| Formula | System | Theory | Average Mg–O(carboxyl) bond length [angstrom] | Average bond distance between Mg and the amine N of the ligand [angstrom] | ⟨r(Mg–O$_{OH}$)⟩ [angstrom] | Mean bond length ⟨Mg–O$_w$⟩ [angstrom] | Number of H-bonds donated by the solute to the outer waters | no. of H-bonds accepted from outer H₂O |
|---|---|---|---|---|---|---|---|---|
| [Mg(C$_2$H$_4$NO$_2$)(OH)(H$_2$O)$_3$](aq) | octahedral, singlet, ligand bound by 1 amine N and 1 carboxyl O; ligand, in any protonation state: glycinate | B3LYP-D4/C-PCM with 12 explicit outer waters | 2.089 | 2.213 | 2.025 | 2.120 | 8 | 6 |